Calculated properties

Crystal	System	Method	Remark	Result
reaction RuCp2* → Ru(cyclo[CCHCHCHCH])(Cp)* + H* on Ru(10-15) precovered with 8.9 CO per nm²	cell cross-section 1.69 nm^2	harmonic transition-state theory on r2SCAN+rVV10//rev-vdW-DF2	the same calculation in rev-vdW-DF2 missed its lab check on clean surfaces' barriers; any barrier to entering the layer is left out; may be too fast, as any rise to the separated fragments isn't counted	log10 of the reaction probability per collision from the gas (300 °C, if the layer doesn't block it) 0.0
Si3H8* splitting into SiH3SiH2* and SiH3* on the (112) facet of tetragonal MoSi2, Si-terminated, with 14.5 F per nm² preadsorbed	cell cross-section 1.24 nm^2	harmonic transition-state theory on RPBE//rev-vdW-DF2	the layer has a lower arrangement that the search missed; the surface itself rearranges; counts from the reactant's rearranged layer; may include a further rebuilding of the surface; no saddle, and the path may rise further	log10 of the reaction probability per collision from the gas (300 °C, if the layer doesn't block it) -27.4
H2O2* → 2 OH* on CO-precovered Ir(111) (7.8 CO/nm²)	cell cross-section 1.03 nm^2	harmonic transition-state theory on RPBE//rev-vdW-DF2	the layer rearranges into a higher form than its reference, and a lower one may exist; any barrier to entering the layer is left out	log10 of the reaction probability per collision from the gas (300 °C, if the layer doesn't block it) -9.9
the reaction SiH2I2* → SiH2I* + I* on Co/Si-terminated CoSi(100) precovered with 3.4 CH2CHCH2 per nm²	1.17 nm² cell	harmonic transition-state theory on r2SCAN+rVV10//rev-vdW-DF2	the same calculation in rev-vdW-DF2 missed its lab check on clean surfaces' barriers; the barrier may be too high, as the path starts above the reactants' lowest state; the layer rearranges into a higher form than its reference, and a lower one may exist; the slab's lower magnetic state isn't used	log10 of the reaction probability per collision from the gas (300 °C, if the layer doesn't block it) 0.0
BH3(ad) → BH2(ad) + H(ad) on Cp/Mo(110) (Cp precoverage 2.3 × 10¹⁴ cm⁻²)	cell cross-section 1.75 nm^2	harmonic transition-state theory on RPBE//rev-vdW-DF2	the barrier may be too high, as the path starts above the reactants' lowest state; any barrier to entering the layer is left out	log10 of the reaction probability per collision from the gas (300 °C, if the layer doesn't block it) 0.0
Rh(acac)(CO)2* = Rh(CO)2* + acac* on Rh(111) (Al precoverage 11.4 nm⁻²)	1.57 nm² cell, acac: acetylacetonate	harmonic transition-state theory on r2SCAN+rVV10//rev-vdW-DF2	the same calculation in rev-vdW-DF2 missed its lab check on clean surfaces' barriers; the layer has a lower arrangement that the search missed; the barrier may be far too high, as the path may not begin at the reactant's lowest pose; the surface itself rearranges; the layer rearranges into a higher form than its reference, and a lower one may exist; the search may have missed a lower arrangement of the layer; the slab's lower magnetic state isn't used; may be too fast, as any rise to the separated fragments isn't counted	log10 of the reaction probability per collision from the gas (300 °C) 0.0
reaction Ru(EtCp)2* → Ru(cyclo[C(CHCH3)CHCHCHCH])(EtCp)* + H* on Al-terminated RuAl(100) precovered with 1.9 (EtCp) per nm²	cell cross-section 1.61 nm^2	harmonic transition-state theory on RPBE//rev-vdW-DF2	the layer has a lower arrangement that the search missed; the layer rearranges into a higher form than its reference, and a lower one may exist; the search may have missed a lower arrangement of the layer; may be too fast, as any rise to the separated fragments isn't counted	log10 of the reaction probability per collision from the gas (300 °C, if the layer doesn't block it) -31.9
reaction NiCp(NO)* → Ni(Cp)* + NO* on Al/Ni-terminated NiAl(110) precovered with 4.3 C2H5 per nm²	cell cross-section 0.94 nm^2	harmonic transition-state theory on r2SCAN+rVV10//rev-vdW-DF2	the same calculation in rev-vdW-DF2 missed its lab check on clean surfaces' barriers; the barrier may be too high, as the path starts above the reactants' lowest state; the layer rearranges into a higher form than its reference, and a lower one may exist; may be too fast, as any rise to the separated fragments isn't counted	log10 of the reaction probability per collision from the gas (300 °C, if the layer doesn't block it) 0.0